monoclinic AlNbO4 in C2/m
functional: G0W0 with the Bethe-Salpeter equation (from r2SCAN)
energy of the lowest direct exciton by G0W0 and the Bethe-Salpeter equation: 4.91 eV
computed binding energy of the exciton that the optical gap counts: 1.24 eV

Y2TiWO8 in I-4
functional: G0W0 with the Bethe-Salpeter equation (from r2SCAN)
energy of the lowest direct exciton by G0W0 and the Bethe-Salpeter equation: 4.29 eV
computed binding energy of the exciton that the optical gap counts: 0.87 eV